DFT results

With DFT (r2SCAN), we obtain for TlCuPSe3 [P2_1/c] a conduction-band effective mass at 8° from the a axis of 0.45 m_0, a me* along b of 0.68 m_0 and a conduction-band effective mass at 8° from the normal to the (001) plane of 0.69 m_0.

With r2SCAN+rVV10, we obtain for the rubidium palladium antimonide Rb2PdSb2 [Cmcm] an effective mass of electrons along the crystallographic a axis of 0.29 m_0, an electron effective mass along the c axis of 1.4 m_0 and a me* along b of 3.3 m_0.

Calculations on C13H16N4O5 [Cc] with r2SCAN+rVV10 yield an electron effective mass at 8° from [101] of 22 m_0 and an electron effective mass at 8° from [10−1] of 33 m_0.

With r2SCAN+rVV10, we obtain for C11H15LaO10 [P-1] an electron effective mass at 20° from [10−1] of 4.5 m_0 and an electron effective mass at 4° from [101] of 8.1 m_0.

Calculations on the lithium barium gallium antimonide LiBaGaSb2 [I-4m2] with r2SCAN+rVV10 yield an electron effective mass in the ab plane of 0.17 m_0 and an electron effective mass along the c axis of 0.031 m_0.

With r2SCAN+rVV10, we obtain for the strontium zirconium chloride SrZrCl6 [R-3] an electron effective mass in the ab plane of 4.5 m_0 and an electron effective mass along the c axis of 6.1 m_0.

Calculations on PaCl4 [I41/a] with r2SCAN+rVV10 yield an electron effective mass in the ab plane of 13 m_0 and an electron effective mass along the c axis of 13 m_0.

With DFT (r2SCAN), we obtain for the barium calcium titanium oxide BaCaTiO4 [P2_1/m] a me* along b of 0.54 m_0, an electron effective mass along the c axis of 0.78 m_0 and an electron effective mass m* parallel to the reciprocal axis a* of 0.92 m_0.

With DFT (r2SCAN), we obtain for the strontium zinc uranium oxide SrZnUO5 [C2/c] an electron effective mass along the c axis of 48 m_0.

With r2SCAN+U+rVV10, we obtain for Mn(PF6)2 [P-1] an effective mass of electrons along the crystallographic a axis of 8.0 m_0.

With r2SCAN+rVV10, we obtain for CsTlSiS3 [P-1] an electron effective mass at 13° from the normal to the ac plane of 0.69 m_0, an electron effective mass at 14° from [111] of 1.5 m_0 and an electron effective mass at 8° from [10−1] of 2.3 m_0.

Calculations on NaYP4O12 [P2_1/c] with DFT (r2SCAN) yield a conduction-band effective mass at 2° from the a axis of 0.57 m_0, a conduction-band effective mass at 2° from the normal to the (001) plane of 0.59 m_0 and a me* along b of 0.60 m_0.

Calculations on Gd5As2O10F [P1] with DFT (r2SCAN) yield an electron effective mass at 13° from [1−1−1] of 3.0 m_0, an electron effective mass at 32° from [111] of 5.3 m_0 and an effective mass of electrons in the [01−1] direction of 9.0 m_0.

With r2SCAN+U, we obtain for monoclinic MnGeO3 a conduction-band effective mass at 2° from the normal to the (001) plane of 0.34 m_0, a conduction-band effective mass at 2° from the a axis of 0.38 m_0 and a me* along b of 0.40 m_0.

Calculations on the strontium protactinium phosphide Sr2PaP3 [C2/m] with r2SCAN+rVV10 yield an electron effective mass at 2° from [101] of 0.48 m_0, a me* along b of 0.67 m_0 and an electron effective mass at 2° from [10−1] of 1.6 m_0.

Calculations on La2BiAsO6 [Cmc21] with DFT (r2SCAN) yield an electron effective mass along the c axis of 0.92 m_0, an effective mass of electrons along the crystallographic a axis of 1.1 m_0 and a me* along b of 1.5 m_0.

With DFT (r2SCAN), we obtain for the lithium magnesium gallium fluoride LiMgGaF6 [P4_2nm] an electron effective mass in the ab plane of 0.64 m_0 and an electron effective mass along the c axis of 0.60 m_0.

Calculations on TlAg2VCl6 [P1] with r2SCAN+U+rVV10 yield an electron effective mass at 9° from [011] of 2.0 m_0, a me* at 5° from the (100) plane normal of 5.6 m_0 and an electron effective mass at 14° from [01−1] of 8.7 m_0.

With r2SCAN+U, we obtain for the titanium vanadium oxide TiV7O12 [P1] an electron effective mass at 7° from the normal to the ac plane of 9.9 m_0, an electron effective mass at 8° from [10−1] of 22 m_0 and an electron effective mass at 16° from [101] of 31 m_0.

Calculations on CeGaO3 [Pnma] with r2SCAN+U yield an effective mass of electrons along the crystallographic a axis of 24 m_0.

With DFT (r2SCAN), we obtain for NaTlSnF6 [P312] an electron effective mass in the ab plane of 0.78 m_0 and an electron effective mass along the c axis of 0.66 m_0.

Calculations on CaNiO(AsO4) [P212121] with r2SCAN+U yield an effective mass of electrons along the crystallographic a axis of 0.62 m_0, an electron effective mass along the c axis of 0.87 m_0 and a me* along b of 1.3 m_0.

Calculations on Na2Al2ZrS6 [C2/m] with DFT (r2SCAN) yield an effective mass of electrons along the crystallographic a axis of 0.51 m_0, a me* along b of 0.79 m_0 and an electron effective mass perpendicular to the ab plane of 28 m_0.

Calculations on K2PtH4 [P42/mnm] with DFT (r2SCAN) yield an electron effective mass in the ab plane of 0.74 m_0 and an electron effective mass along the c axis of 0.85 m_0.